First-principles data

Task: estimate the r²SCAN+rVV10//rev-vdW-DF2 result for COOH(ads) → CO2(ads) + H(ads) on Si-terminated Mo3Si(110) (remark: not checked against measurements).
Answer: reaction energy (each species adsorbed separately) 0.07 eV

Task: estimate the rev-vdW-DF2//r²SCAN+rVV10 result for the reaction N-H* + MoOCl4 → N-MoOCl3* + HCl on a-Si2N2O (NH2: 1.7 nm⁻², OH: 3.4 nm⁻², NH: 3.4 nm⁻²) (cell footprint 1.18 nm²) (remark: not checked against measurements; its edge-sharing tetrahedra may be unusually reactive; one patch of a glass that a learned potential made; other bonds change too; the slab has a lower form).
Answer: reaction energy (from the separated reactants to the adsorbed products) -0.29 eV, reaction energy (from the separated reactants to the separated products) -0.03 eV and desorption energy of the gaseous product 0.26 eV

Task: estimate the optB88-vdW//rev-vdW-DF2 result for the reaction Al(CH3)2Cl* → Al(CH3)Cl* + CH3* on Rh(111) (remark: this method puts whole depositions too far uphill).
Answer: reaction energy (each species adsorbed separately) -0.26 eV

Q: What does rev-vdW-DF2 give for the ALD surface step Al(CH3CH(CH2)CH3)F2* → AlF2* + CH3CH(CH2)CH3* on the Al/Ni-terminated NiAl(110) slab (remark: this method puts whole depositions too far uphill)?
A: The reaction energy (each species adsorbed separately) is 0.67 eV.